Calculated properties

| Formula | Space group | Method | Remark | Enthalpy of mixing ΔH<sub>mix</sub> from the I4mm end members CsRbBr<sub>2</sub>F<sub>2</sub> and KRbBr<sub>2</sub>F<sub>2</sub> [meV/atom] |
|---|---|---|---|---|
| CsKRb2Br4F4 | Amm2 | HSE12s | doubtful: it includes the strain energy of another functional's geometry | 7.276 |